BaFCl in P4/nmm, #129 by GW (G0W0@HSE06) → calculated Eg 8.54 eV
TlZrS2Cl in P21/m by PET-OMat-S (machine-learned potential) → formation energy -1.40 eV atom⁻¹
SrCaPdGa in Amm2, #38 by PET-OMat-S (machine-learned potential) → VRH shear modulus G 15.27 GPa, VRH-averaged elastic modulus E 39.19 GPa, Poisson's ratio νH in the Hill approximation 0.283, longitudinal wave velocity of the polycrystalline aggregate 3.358 km s⁻¹, aggregate shear-wave velocity VS 1.848 km s⁻¹, Debye characteristic temperature from elastic data 201.5 K
CsAcTeSe in R3m, +1% uniaxial strain along [11-20], other dimensions held by r²SCAN → calculated smallest direct gap 2.679 eV